Computed values

When an O atom (bonded to 4 In; 3.72 Å from the defect) at an O vacancy holding one H (charge -1; as H on metal; the missing O was bonded to 2 In, 1 Ga and 1 Zn; nearest metals Zn at 2.0 Å, Ga at 2.1 Å, In at 2.3 Å, In at 2.5 Å and In at 3.2 Å) in amorphous In-Ga-Zn-O (In:Ga:Zn = 3:1:1) is calculated with r2SCAN (remark: not checked against measurements; a learned potential made the glass; it may ionize in a larger cell; metals trap two of the electrons, and in HSE06 such forms are almost never as stable as charge +1; without the cell's charged background, about 0.2 eV higher per unit of positive charge; with the core hole its sign may differ), the initial-state O 1s core-level binding energy shift relative to the O average in the defect-free film is -0.37 eV and the initial-state oxygen 1s core-electron binding energy minus that of the same atom without the defect is -0.04 eV.